Simulation summary

PBEsol gives Ti3Fe5RuSi2Ge [Cm] a shear modulus (Hill average) of 145.0 GPa, a Young's modulus (Hill average) of 363.6 GPa, a highest zone-centre vibration of the computed cell of 397.4 cm⁻¹, an energy of mixing from Ti3Fe5RuSi3 and Ti3Fe5RuGe3 in the Imm2 structure of -0.178 meV/atom, a Poisson's ratio (Hill average) of 0.254 and a longitudinal speed of sound in a polycrystal of 7.537 km/s. HSE06 gives the (110) face of Ta3MoN4 [P2/m] (slab thickness = 7.5 Å) (remark: doubtful: it includes the strain energy of another functional's geometry) a surface energy of 2.47 J/m2. r2SCAN gives CoPtNiSi6 [P3m1] a lattice constant a of 3.838 Å and a lattice constant c of 9.685 Å. SOGGA predicts that a neutral Ag self-interstitial (Ag(i)) in SrAg7Zn5 [C2] (26-atom simulation cell, with respect to the elemental phases) (remark: doubtful: it includes the strain energy of another functional's geometry) has a defect formation energy of 1.23 eV. HSE06 gives Ti5NbZn6 [Immm] a density of states within about 0.4 eV of the Fermi level of 0.398 states/eV per atom, a spin polarisation near the Fermi level of 13.15 % and a largest spin moment on one atom of 0.889 μB. r2SCAN gives the (110) face of Sn5As4P [I4/mmm] (slab thickness = 11.3 Å) a mean distance to the nearest neighbour of 2.749 Å, a distance between the film's outermost nuclei of 9.050 Å and a shortest distance between two atoms of 2.640 Å. HSE06 predicts that LaYGa2 [I4/mmm] has a density of states within about 0.4 eV of the Fermi level of 0.342 states/eV per atom. N12 predicts that BaSrSn3O8 [Cm] has a hole mass (harmonic mean over directions) of 2.821 m_e and an energy of mixing from Ba2Sn3O8 and Sr2Sn3O8 in the C2/m structure of 7.039 meV/atom.